DFT results

Q: What does r2SCAN with spin–orbit coupling give for Mn3Ru4Al (Pmmm)?
A: The magnetocrystalline anisotropy K is 1.78 MJ/m³, the magneto-crystalline anisotropy energy E_MCA is 0.40 meV per magnetic atom, the anisotropy field is 12 T, the hardness parameter κ is 4.08, the theoretical maximum energy product is 27 kJ/m³ and the spin magnetisation is 0.37 T.